cubic MoTa [#221] was studied in DFT-r2SCAN, where its volume equals 16.6 Å^3/atom.